formula  space group  case  theory  remark  result
tetragonal Cr2WNb  No. 123  point defect Mo_W, 1 in 8  DFT-PBEsol  -  substitution energy E_sub 0.1 eV
HfV3O8  Cm  neutral V vacancy (site 1 of 3), 36-atom cell, from the pure elements  DFT-PBEsol  -  formation energy 3.4 eV
tetragonal MnYSiN  No. 129  -  MACE-MPA-0 (machine-learned potential)  -  compression modulus 137 GPa
tetragonal Al3NiMn2(110)  No. 123  7.8 Å film  MACE-MPA-0 (machine-learned potential)  -  specific surface energy 1.7 J m-2
monoclinic Ru8Ge  No. 12  -  DFT (r2SCAN)  -  lattice parameter a 8.920 Å; unit cell dimension b 8.070 Å; c 3.802 Å; calculated density 11.82 g/cm3; mean NN distance 2.600 Å; average bond length from Ge to its 12 closest atoms 2.743 Å
orthorhombic IrAsTe  No. 31  -  DFT-PBEsol  -  mean atomic volume 20 Å³/atom
trigonal Cd2ZnBe3Se3Te3(10-10)  No. 157  6.1 Å film  PBEsol+D3(BJ)  -  E_vac − E_VBM 5.7 eV
orthorhombic Ag14NiCo  No. 65  -  EAM (force field)  -  aggregate shear-wave velocity V_S 1.871 km/s; θ_D from the mean sound velocity 246.6 K
stannite Cu2ZnGeS4  I-42m  Bi substituting for Ge, 1 in 4  PET-OMat-S (machine-learned potential)  -  substitution energy E_sub 1.3 eV
hexagonal ZnMn3C2  No. 194  neutral point defect V_Mn (3-fold site), 48-atom cell  PBEsol+DMFT  -  largest long-lived d-shell local moment in the paramagnetic state 1.569 μB; highest instantaneous on-site magnetic moment of the d electrons 2.364 μB
lanthanum zirconate pyrochlore  -  point defect C_O (next to 4 La), 1 in 28  MACE-MPA-0 (machine-learned potential)  -  substitution energy E_sub 8.9 eV
YSc2N3  P21/m  (100) surface, 16.9 Å film  mTASK  -  E_vac − E_CBM 0.6 eV
orthorhombic Al6Cu5Rh(010)  No. 65  6.3 Å film  hybrid DFT (HSE06)  doubtful  E_vac − E_F 4.6 eV
AgAu3O6  P1  -  hybrid DFT (HSE06)  -  calculated density 10.01 g/cm3; mean NN distance 1.965 Å; lattice parameter a 3.919 Å; unit cell dimension b 5.573 Å; c 6.694 Å; average bond length from Ag to its 4 closest atoms 2.029 Å
monoclinic Mo8W2Ta(001)  No. 12  11.9 Å film  hybrid DFT (HSE06)  doubtful: it includes the strain energy of another functional's geometry  specific surface energy 3.7 J m-2
cubic Mg6Si2N  No. 225  point defect Cd_Mg, 1 in 48  r2SCAN+rVV10  -  near-Fermi-level density of states (DOS, window half-width ≈ 0.4 eV) 0.338 states/eV per atom